Computed values

InAlAs2(110) covered by HfIr3 by DFT-r2SCAN → interface energy 0.62 J/m²
4H-SiC(0001) covered by LaPd5 by DFT-r2SCAN → interface energy 0.89 J/m²
Pt3In on Si(110) by DFT-r2SCAN → interface energy -1.27 J/m²
Ge(100) covered by VPd3 by DFT-r2SCAN → interface energy -0.20 J/m²
GaN(10-10) covered by RuSb by DFT-r2SCAN → interface energy 1.82 J/m²
AlGaN2(000-1) covered by V3Pd by DFT-r2SCAN → interface energy 0.61 J/m²
GaP(100) covered by TiIr3 by DFT-r2SCAN → interface energy 0.13 J/m²
SiGe(100) covered by MoNi4 by DFT-r2SCAN → interface energy -0.31 J/m²
ZrGe2 on ZnO(000-1) by DFT-r2SCAN → interface energy -2.49 J/m²
TiNi3 on AlGaN2(0001) by DFT-r2SCAN → interface energy 1.76 J/m²
Mo2B on AlN(0001) by DFT-r2SCAN → interface energy 3.01 J/m²
InGaP2(001) covered by Hf2Cu by DFT-r2SCAN → interface energy -0.74 J/m²
Ge(100) covered by V2C by DFT-r2SCAN → interface energy 1.62 J/m²
InP(100) covered by TaRh3 by DFT-r2SCAN → interface energy 0.26 J/m²
AlP(110) covered by V3Rh by DFT-r2SCAN → interface energy 1.00 J/m²
diamond(111) covered by LaPb3 by DFT-r2SCAN → interface energy 3.29 J/m²